formula & space group & system & method & remark & result \\
\hline
LiEuPSe4 & Ama2, No. 40 & neutral europium vacancy, supercell size: 28 atoms, reference: pure elements & MACE-MPA-0 (machine-learned potential) & - & formation energy E_f 4.59 eV \\
Sn3Si6C & Imm2, No. 44 & - & DFT (r2SCAN) & - & mean density of states in a window of roughly ±0.2 eV centred on EF 0.119 states/eV per atom \\
Fe5B2Ge & I4/mcm, No. 140 & - & MACE-MPA-0 (machine-learned potential) & - & bulk modulus B0 193 GPa \\
TaNb2W3 & P4/mmm, No. 123 & (101) slab, 12.2 Å thick & DFT (PBEsol) & - & surface energy σ 3.51 J/m^2 \\
Ba2ZnO3 & C2/c, No. 15 & phosphorus incorporated on the oxygen sublattice (site 3 of 4), sublattice concentration 1/12 & DFT (PBEsol) & - & total magnetic moment per cell 1.003 Bohr magnetons; maximum spin magnetic moment on a single atom 0.316 Bohr magnetons \\
ordered Hf0.5Zr0.5O2 & Pmn2_1, No. 31 & - & rMS-RPBEl & - & optical transition energy (median) 8.572 eV \\
Pd4In3Al & R3 & Cd substituting for In, 1 in 12 & SG4 & - & mean density of states in a window of roughly ±0.4 eV centred on EF 0.352 states/eV per atom \\
yttrium orthovanadate (YVO4) & C2/c, No. 15 & sodium incorporated on the yttrium sublattice, sublattice concentration 1/4 & GAM & doubtful & total magnetic moment per cell 0.421 Bohr magnetons; maximum spin magnetic moment on a single atom 0.109 Bohr magnetons \\
Hf2Ti3CN4 & I4mm, No. 107 & - & hybrid DFT (HSE06) & - & mean density of states in a window of roughly ±0.4 eV centred on EF 0.301 states/eV per atom \\
La5Ir2 & C2/c, No. 15 & (001) slab, 3.6 Å thick & MACE-MPA-0 (machine-learned potential) & doubtful & surface energy σ 0.73 J/m^2 \\
Ti2Co2Pd & P4/mbm, No. 127 & - & EAM (force field) & - & wavenumber of the lowest-lying optical phonon at the Brillouin zone centre (negative if imaginary) -49.01 1/cm \\
Ir5Rh4 & Immm & (001) surface, 17.1 Å film & DFT (r2SCAN) & - & average nearest-neighbour interatomic distance 2.667 angstrom; slab thickness between the outermost nuclei 15.15 angstrom; shortest interatomic contact 2.626 angstrom \\